First-principles data

triclinic Gd₄Hf₃O₁₂ (#2), at T = 600 K by r2SCAN meta-GGA → a-axis phonon thermal conductivity κph 3.5 W m-1 K-1, κL along b 3.9 W m-1 K-1, κ_lat (c axis) 3.0 W m-1 K-1
Y4CoCr3O12 (P-1), at 300 K by r²SCAN+U → lattice contribution to the thermal conductivity 9.9 W m-1 K-1, κ_lat without phonon-isotope scattering 9.9 W m-1 K-1, κ_lat (grain size 100 nm) 5.8 W m-1 K-1, lattice component of thermal diffusivity 3.4 mm²/s, heat capacity at constant volume (Cv) 2.91 MJ/(m³ K), heat-capacity-weighted anharmonic linewidth (% of frequency) 1.3
Sr2MnHfSe5 (Cmc21), at 600 K by r²SCAN+rVV10 → lattice contribution to the thermal conductivity 0.63 W m-1 K-1, κ_lat without phonon-isotope scattering 0.63 W m-1 K-1, κ_lat (grain size 100 nm) 0.58 W m-1 K-1, lattice component of thermal diffusivity 0.40 mm²/s, heat capacity at constant volume (Cv) 1.59 MJ/(m³ K), heat-capacity-weighted anharmonic linewidth (% of frequency) 6.0
monoclinic K₂Sc₂SnS₆ (#12), at T = 600 K by r²SCAN+rVV10 → lattice contribution to the thermal conductivity 1.4 W m-1 K-1, κ_lat without phonon-isotope scattering 1.4 W m-1 K-1, κ_lat (grain size 100 nm) 1.2 W m-1 K-1, lattice component of thermal diffusivity 0.85 mm²/s, heat capacity at constant volume (Cv) 1.64 MJ/(m³ K), heat-capacity-weighted anharmonic linewidth (% of frequency) 4.9
rhombohedral Rb₃Sc₃HfSe₈ (#166), at T = 300 K by r²SCAN+rVV10 → lattice contribution to the thermal conductivity 1.9 W m-1 K-1, κ_lat without phonon-isotope scattering 1.9 W m-1 K-1, κ_lat (grain size 100 nm) 1.4 W m-1 K-1, lattice component of thermal diffusivity 1.3 mm²/s, heat capacity at constant volume (Cv) 1.40 MJ/(m³ K), heat-capacity-weighted anharmonic linewidth (% of frequency) 1.9
trigonal Ca₂Al₂Se₅ (#164), at T = 600 K by r²SCAN+rVV10 → a-axis phonon thermal conductivity κph 5.2 W m-1 K-1, κL along b 5.2 W m-1 K-1, κ_lat (c axis) 0.66 W m-1 K-1
orthorhombic La₂ScTaO₇ (#74), at T = 300 K by r2SCAN meta-GGA → lattice contribution to the thermal conductivity 1.9 W m-1 K-1, κ_lat without phonon-isotope scattering 1.9 W m-1 K-1, κ_lat (grain size 100 nm) 1.7 W m-1 K-1, lattice component of thermal diffusivity 0.81 mm²/s, heat capacity at constant volume (Cv) 2.41 MJ/(m³ K), heat-capacity-weighted anharmonic linewidth (% of frequency) 5.0
NaNiF3 (Pnma), at 300 K by r²SCAN+U → a-axis phonon thermal conductivity κph 3.5 W m-1 K-1, κL along b 3.7 W m-1 K-1, κ_lat (c axis) 3.5 W m-1 K-1
KPr(SO4)2 (P-1), at 300 K by r2SCAN meta-GGA → lattice contribution to the thermal conductivity 1.2 W m-1 K-1, κ_lat without phonon-isotope scattering 1.2 W m-1 K-1, κ_lat (grain size 100 nm) 1.1 W m-1 K-1, lattice component of thermal diffusivity 0.58 mm²/s, heat capacity at constant volume (Cv) 2.07 MJ/(m³ K), heat-capacity-weighted anharmonic linewidth (% of frequency) 3.6
rhombohedral Ba₂AlRuO₆ (#166), at T = 600 K by r2SCAN meta-GGA → lattice contribution to the thermal conductivity 2.8 W m-1 K-1, κ_lat without phonon-isotope scattering 2.8 W m-1 K-1, κ_lat (grain size 100 nm) 2.4 W m-1 K-1, lattice component of thermal diffusivity 0.95 mm²/s, heat capacity at constant volume (Cv) 2.97 MJ/(m³ K), heat-capacity-weighted anharmonic linewidth (% of frequency) 4.0
monoclinic Sr₂Ca₃Sb₄ (#14), at T = 300 K by r²SCAN+rVV10 → lattice contribution to the thermal conductivity 0.86 W m-1 K-1, κ_lat without phonon-isotope scattering 0.86 W m-1 K-1, κ_lat (grain size 100 nm) 0.69 W m-1 K-1, lattice component of thermal diffusivity 0.68 mm²/s, heat capacity at constant volume (Cv) 1.26 MJ/(m³ K), heat-capacity-weighted anharmonic linewidth (% of frequency) 2.2
cubic ZrRhBi (#216), at T = 600 K by r2SCAN meta-GGA → lattice contribution to the thermal conductivity 6.1 W m-1 K-1, κ_lat without phonon-isotope scattering 6.2 W m-1 K-1, κ_lat (grain size 100 nm) 3.9 W m-1 K-1, lattice component of thermal diffusivity 3.3 mm²/s, heat capacity at constant volume (Cv) 1.87 MJ/(m³ K), heat-capacity-weighted anharmonic linewidth (% of frequency) 1.2
trigonal AsTeCl (#156), at T = 300 K by r²SCAN+rVV10 → lattice contribution to the thermal conductivity 2.7 W m-1 K-1, κ_lat without phonon-isotope scattering 2.7 W m-1 K-1, κ_lat (grain size 100 nm) 2.1 W m-1 K-1, lattice component of thermal diffusivity 1.8 mm²/s, heat capacity at constant volume (Cv) 1.50 MJ/(m³ K), heat-capacity-weighted anharmonic linewidth (% of frequency) 4.3
CuMn2(PO4)2 (P-1), at 600 K by r²SCAN+U → a-axis phonon thermal conductivity κph 3.9 W m-1 K-1, κL along b 3.5 W m-1 K-1, κ_lat (c axis) 3.2 W m-1 K-1
orthorhombic LaAuO₂ (#71), at T = 600 K by r2SCAN meta-GGA → a-axis phonon thermal conductivity κph 3.9 W m-1 K-1, κL along b 3.5 W m-1 K-1, κ_lat (c axis) 6.0 W m-1 K-1
BaSrSi (Pnma), at 600 K by r2SCAN meta-GGA → lattice contribution to the thermal conductivity 0.67 W m-1 K-1, κ_lat without phonon-isotope scattering 0.67 W m-1 K-1, κ_lat (grain size 100 nm) 0.58 W m-1 K-1, lattice component of thermal diffusivity 0.59 mm²/s, heat capacity at constant volume (Cv) 1.13 MJ/(m³ K), heat-capacity-weighted anharmonic linewidth (% of frequency) 6.6
orthorhombic MgZnMnO₄ (#74), at T = 300 K by r²SCAN+U → lattice contribution to the thermal conductivity 20 W m-1 K-1, κ_lat without phonon-isotope scattering 20 W m-1 K-1, κ_lat (grain size 100 nm) 10 W m-1 K-1, lattice component of thermal diffusivity 6.6 mm²/s, heat capacity at constant volume (Cv) 2.95 MJ/(m³ K), heat-capacity-weighted anharmonic linewidth (% of frequency) 0.89
monoclinic ordered LaIn₀.₅Ga₀.₅O₃ (#14), at T = 600 K by r2SCAN meta-GGA → a-axis phonon thermal conductivity κph 2.5 W m-1 K-1, κL along b 2.1 W m-1 K-1, κ_lat (c axis) 2.5 W m-1 K-1
tetragonal AgCuIn₂Te₄ (#82), at T = 300 K by r²SCAN+rVV10 → lattice contribution to the thermal conductivity 3.1 W m-1 K-1, κ_lat without phonon-isotope scattering 3.1 W m-1 K-1, κ_lat (grain size 100 nm) 1.6 W m-1 K-1, lattice component of thermal diffusivity 2.4 mm²/s, heat capacity at constant volume (Cv) 1.28 MJ/(m³ K), heat-capacity-weighted anharmonic linewidth (% of frequency) 2.4
monoclinic Bi₂NiMnO₆ (#15), at T = 600 K by r²SCAN+U → lattice contribution to the thermal conductivity 1.5 W m-1 K-1, κ_lat without phonon-isotope scattering 1.5 W m-1 K-1, κ_lat (grain size 100 nm) 1.4 W m-1 K-1, lattice component of thermal diffusivity 0.46 mm²/s, heat capacity at constant volume (Cv) 3.32 MJ/(m³ K), heat-capacity-weighted anharmonic linewidth (% of frequency) 7.7
orthorhombic CsTmZnSe₃ (#63), at T = 300 K by r²SCAN+rVV10 → a-axis phonon thermal conductivity κph 2.7 W m-1 K-1, κL along b 0.71 W m-1 K-1, κ_lat (c axis) 1.6 W m-1 K-1
orthorhombic MgSnAsP (#24), at T = 300 K by r²SCAN+rVV10 → a-axis phonon thermal conductivity κph 12 W m-1 K-1, κL along b 13 W m-1 K-1, κ_lat (c axis) 13 W m-1 K-1
monoclinic Ca₃Al₂P₄ (#15), at T = 600 K by r2SCAN meta-GGA → lattice contribution to the thermal conductivity 1.4 W m-1 K-1, κ_lat without phonon-isotope scattering 1.4 W m-1 K-1, κ_lat (grain size 100 nm) 1.2 W m-1 K-1, lattice component of thermal diffusivity 0.77 mm²/s, heat capacity at constant volume (Cv) 1.80 MJ/(m³ K), heat-capacity-weighted anharmonic linewidth (% of frequency) 4.5
orthorhombic BaGd₂S₄ (#62), at T = 300 K by r²SCAN+rVV10 → lattice contribution to the thermal conductivity 3.2 W m-1 K-1, κ_lat without phonon-isotope scattering 3.3 W m-1 K-1, κ_lat (grain size 100 nm) 2.1 W m-1 K-1, lattice component of thermal diffusivity 2.2 mm²/s, heat capacity at constant volume (Cv) 1.49 MJ/(m³ K), heat-capacity-weighted anharmonic linewidth (% of frequency) 1.8
monoclinic FeTh₂S₅ (#15), at T = 300 K by r2SCAN meta-GGA → lattice contribution to the thermal conductivity 1.9 W m-1 K-1, κ_lat without phonon-isotope scattering 1.9 W m-1 K-1, κ_lat (grain size 100 nm) 1.4 W m-1 K-1, lattice component of thermal diffusivity 1.1 mm²/s, heat capacity at constant volume (Cv) 1.78 MJ/(m³ K), heat-capacity-weighted anharmonic linewidth (% of frequency) 3.0
tetragonal RbNdTe₄ (#125), at T = 300 K by r²SCAN+rVV10 → a-axis phonon thermal conductivity κph 1.6 W m-1 K-1, κL along b 1.6 W m-1 K-1, κ_lat (c axis) 0.61 W m-1 K-1
hexagonal Sr₄OI₆ (#186), at T = 300 K by r²SCAN+rVV10 → a-axis phonon thermal conductivity κph 0.56 W m-1 K-1, κL along b 0.56 W m-1 K-1, κ_lat (c axis) 0.68 W m-1 K-1
orthorhombic In₄S₃ (#58), at T = 300 K by r²SCAN+rVV10 → lattice contribution to the thermal conductivity 0.84 W m-1 K-1, κ_lat without phonon-isotope scattering 0.84 W m-1 K-1, κ_lat (grain size 100 nm) 0.65 W m-1 K-1, lattice component of thermal diffusivity 0.54 mm²/s, heat capacity at constant volume (Cv) 1.55 MJ/(m³ K), heat-capacity-weighted anharmonic linewidth (% of frequency) 4.4
HfTi2Pt4Sb4 (I-42m), at 600 K by r2SCAN meta-GGA → lattice contribution to the thermal conductivity 4.7 W m-1 K-1, κ_lat without phonon-isotope scattering 4.7 W m-1 K-1, κ_lat (grain size 100 nm) 2.8 W m-1 K-1, lattice component of thermal diffusivity 2.5 mm²/s, heat capacity at constant volume (Cv) 1.87 MJ/(m³ K), heat-capacity-weighted anharmonic linewidth (% of frequency) 1.1
orthorhombic CaSc₂O₄ (#62), at T = 300 K by r2SCAN meta-GGA → lattice contribution to the thermal conductivity 7.0 W m-1 K-1, κ_lat without phonon-isotope scattering 7.1 W m-1 K-1, κ_lat (grain size 100 nm) 5.4 W m-1 K-1, lattice component of thermal diffusivity 2.5 mm²/s, heat capacity at constant volume (Cv) 2.77 MJ/(m³ K), heat-capacity-weighted anharmonic linewidth (% of frequency) 1.8
rhombohedral CoHfF₆ (#148), at T = 300 K by r²SCAN+U → a-axis phonon thermal conductivity κph 3.0 W m-1 K-1, κL along b 3.0 W m-1 K-1, κ_lat (c axis) 3.9 W m-1 K-1
monoclinic Cu₂In₂SiS₆ (#9), at T = 300 K by r2SCAN meta-GGA → a-axis phonon thermal conductivity κph 1.2 W m-1 K-1, κL along b 1.1 W m-1 K-1, κ_lat (c axis) 1.2 W m-1 K-1